[r2SCAN+rVV10] PdRuSbTe3 (Pca21), (100) surface: surface energy per unit area = 0.83 J/m2
[DFT (LDA)] CdHf₂N₂Sc (P6₃/mmc, No. 194), (101̄1) slab: surface energy per unit area = 1.97 J/m2
[DFT-r2SCAN] double perovskite Ca₂GaO₆Ta, (010) slab: surface energy per unit area = 1.39 J/m2
[DFT-r2SCAN] La₂O₁₂Sr₃Te₂ (P2₁/c, No. 14), (111̄) slab (remark: perhaps lowered by a distortion): surface energy per unit area = 0.88 J/m2